DFT results

1. monoclinic In3GaSe3S (space group Cm, monoclinic), two-dimensional crystal, 2-layer slab: SevenNet-l3i5+D3(BJ) (machine-learned potential) cleaving energy 0.28 J/m2
2. trigonal Al2Cu (space group P-3m1, trigonal), Zn_Al, 1 out of 18: DFT (r2SCAN) (remark: doubtful: it includes the strain energy of another functional's geometry) substitutional energy 0.20 eV
3. triclinic TeSe5 (space group P1, triclinic), Sb_Se (site 3 of 5), 1 out of 25: DFT-PBEsol lattice parameter a 4.101 Å, b-axis lattice constant 6.659 Å, length of lattice vector c 6.705 Å, volume change per atom 0.240 %
4. (11-20) rhombohedral magnesium metasilicate surface (space group R3c, rhombohedral), 9.8 Å slab: hybrid DFT (HSE06) valence band maximum below the vacuum level 7.73 eV
5. monoclinic Mg6O5S (space group P2/m, monoclinic), Va_Mg^{0} (site 2 of 4), pure-element reservoirs, 24-atom supercell: MACE-MPA-0 (machine-learned potential) formation enthalpy 3.92 eV
6. (10-10) hexagonal magnesium sulfide surface (space group P63mc, hexagonal), 10.5 Å slab: DFT-PBE valence band maximum below the vacuum level 4.31 eV
7. Co2Ni2Cu, (001)-oriented slab, ~12 Å thick, indexed on the ordered crystal's axes, outermost Co replaced by Ir: DFT-PBEsol electron work function 5.48 eV
8. hexagonal MoRuN2 (space group P63/mmc, hexagonal), Va_N^{0}, calculated in a cell of 32 atoms: DFT (LDA) D(E) averaged from about 0.4 eV below to about 0.4 eV above E_F 0.680 states/eV per atom
9. InSbTe3 (space group R3m), sheet, 2 layers: PBE+D3(BJ) (remark: doubtful) D(E) averaged from about 0.2 eV below to about 0.2 eV above E_F 0.120 states/eV per atom
10. CsCl-type TiRu, Ti_Ru^{0}, supercell of 32 atoms, under ruthenium-rich conditions: PET-MAD-S 1.6 (machine-learned potential) formation enthalpy 3.65 eV
11. tetragonal ordered Ta0.5Nb0.5Al3 (space group P4/mmm, tetragonal): DFT-PBEsol lattice parameter a 3.823 Å, length of lattice vector c 8.532 Å
12. Y3SiF5 (space group P-62m), neutral Y vacancy, 27-atom cell: DFT-PBEsol (remark: doubtful) theoretical largest E_g near the Fermi energy 0.479 eV
13. (010) monoclinic W2MoGeSi5 surface (space group Cm, monoclinic), 9.2 Å slab: DFT-PBE electron work function 4.34 eV
14. ZnHgSTe (space group P3m1), (11-20) surface, 8.6 Å film: DFT-PBE E_surf 0.14 J/m2
15. cubic ordered Cs0.75Rb0.25H (space group Pm-3m, cubic): DFT-PBEsol mean clamped-ion dielectric constant 3.210
16. LiAlO2 (space group P41212), (001) surface, 6.3 Å film: PW91 (remark: doubtful: it includes the strain energy of another functional's geometry) E_surf 1.59 J/m2
17. bcc Fe (space group Im-3m): DFT-PBE lattice parameter a 2.831 Å, ρ_calc 8.172 g/cm3, mean nearest-neighbour distance 2.452 Å, average distance d_avg from Fe to the 8 nearest atoms 2.452 Å [experiment: a = 2.866 Å (bcc, 293 K, high-purity iron), density = 7.874 g/cm³ (bcc, 293 K)]
18. orthorhombic ordered InAs0.25Sb0.75 (space group Amm2, orthorhombic): DFT (LDA) E_f -0.12 eV per atom
19. (110) CsCl-type ruthenium aluminide surface, 8.5 Å slab: DFT-PBEsol (remark: doubtful: it includes the strain energy of another functional's geometry) E_surf 2.52 J/m2
20. (110) zinc blende cadmium oxide surface, 5.5 Å slab: r²SCAN+D4 EA 4.63 eV
21. TiFeB2 (space group Pmn21), (100) surface, 9.1 Å film: DFT (r2SCAN) (remark: not the ground state; doubtful: it includes the strain energy of another functional's geometry) E_surf 3.39 J/m2
22. beta-HgS (space group F-43m), (110) surface, 8.3 Å film: DFT-PBEsol E_surf 0.24 J/m2
23. (11-20) w-boron nitride surface (space group P63mc, hexagonal), 5.1 Å slab: HSEsol theoretical bandgap energy 5.31 eV [experiment: bulk BN (phase not stated): band gap = 6.4 eV (300 K, indirect)]
24. orthorhombic AgGaSeS (space group I212121, orthorhombic): PBEsol+D3 atomic volume 22.1 A^3/atom
25. orthorhombic PdSeS (space group P212121, orthorhombic), N_S, dopant: N, 12.5%: DFT-PBEsol lattice parameter a 5.606 Å, b-axis lattice constant 5.680 Å, length of lattice vector c 7.053 Å, average bond length at the dopant site (3 nearest neighbors) 2.025 Å, volume change per atom -6.761 %
26. trigonal GeSi11 (space group P3m1, trigonal), Va_Ge^{0}, calculated in a cell of 48 atoms: DFT-PBEsol (remark: doubtful) net μ_spin per cell 0.217 μ_B, maximum local spin moment 0.033 μ_B
27. orthorhombic Zr3GeO8 (space group Cmmm, orthorhombic), Sb_Zr (site 1 of 2), 1 out of 12: DFT-PBEsol substitutional energy 6.66 eV
28. (110) zinc blende Si0.5Ge0.5 surface, d_slab = 21.8 Å, hydrogen termination: DFT-PBE surface formation energy with respect to the bulk and H2 molecules 0.243 J/m2
29. orthorhombic ordered Sn0.25Si0.25Ge0.5 (space group Pmm2, orthorhombic): DFT (r2SCAN) ρ_calc 4.859 g/cm3, mean nearest-neighbour distance 2.493 Å, average distance d_avg from Sn to the 4 nearest atoms 2.594 Å, average distance d_avg from Si to the 4 nearest atoms 2.515 Å
30. monoclinic PdZrWS6 (space group Cm, monoclinic), two-dimensional crystal, 2-layer slab: PBE+D3(BJ) cleaving energy 0.58 J/m2
31. TiCo6Si3Ge3 (space group P3m1): DFT-PBE D(E) averaged from about 0.4 eV below to about 0.4 eV above E_F 0.751 states/eV per atom, electron spin polarization in an energy window around E_F -0.97 %, maximum local spin moment 0.156 μ_B, ΔE_mix vs. P6/mmm TiCo6Ge6 and P6/mmm TiCo6Si6 19.95 meV per atom
32. iron diantimonide, (010)-oriented slab, approx. thickness 13 Å, As instead of the outermost Sb: DFT-PBE electron work function 4.59 eV